Crystal  Space group  System  Theory  Remark  Result
monoclinic Ti2Hf2CN3  Cm  +1.6% equibiaxial strain in (001)  DFT (r2SCAN)  -  unit-cell parameter a 10.48 Å; lattice parameter b 3.179 Å; unit cell dimension c 5.381 Å; crystallographic density D_x 9.543 g cm⁻³; ⟨d_NN⟩ 2.185 Å; minimum distance from N to its nearest neighbors 2.180 Å
rhombohedral AlInO3  R-3c  -  hybrid DFT (HSE06)  -  theoretical lowest direct band-gap energy E_dir 3.771 eV
cubic ordered Ba0.5Sr0.5NbO3  Fm-3m  -  vdW-DF-cx  -  cell volume per atom 13.4 Å³/atom
HfSSe  -  sheet  DFT-PBEsol  without LO-TO splitting  ω_max(Γ) 310 cm^-1